Computed values

Compound; Symmetry; Case; Method; Result
C6H2F4; P21/c; at 8 GPa; r2SCAN+D3(BJ); "longest distance from F to its first shell of neighbours 1.337 Å; change in volume -22.96 %"
C6FI2N3O6; C2; -2% uniaxial deformation along [001]; HSE06+D3; "longest distance from F to its first shell of neighbours 1.316 Å; mean transverse strain 0.919 %"
F; Fmmm; at p = 6 GPa; HSE06+D3; "longest distance from F to its first shell of neighbours 1.385 Å; change in volume -28.95 %"
C18Br2F10N2S2; P21/c; at 8 GPa; HSE06+D3; "longest distance from F to its first shell of neighbours 1.330 Å; change in volume -24.00 %"
C6H2F4O2; P21/c; (010) biaxial strain, ε = +1%; r2SCAN+D3(BJ); "longest distance from F to its first shell of neighbours 1.340 Å; strain normal to the (010) plane -1.305 %"
CF5NS2; P-1; at p = 3 GPa; HSE06+D3; "longest distance from F to its first shell of neighbours 1.583 Å; change in volume -16.89 %"
ZnAs2F12; P-1; at 1.5 GPa; r2SCAN+D3(BJ); "longest distance from F to its first shell of neighbours 2.025 Å; change in volume -4.329 %"
IF5; Cmc21; +3% biaxial strain in the (001) plane; HSE06+D3; "longest distance from F to its first shell of neighbours 1.914 Å; strain normal to the (001) plane -1.711 %"
PdO2F2; P-1; at p = 2 GPa; HSE06+D3; "longest distance from F to its first shell of neighbours 2.103 Å; change in volume -6.043 %"
CuAgBiF8; Cm; -0.75% uniaxial deformation along [100]; DFT (r2SCAN); longest distance from F to its first shell of neighbours 2.288 Å
CdF2; Pnma; +3% biaxial strain in the (010) plane; hybrid DFT (HSE06); "longest distance from F to its first shell of neighbours 2.372 Å; strain normal to the (010) plane -2.244 %"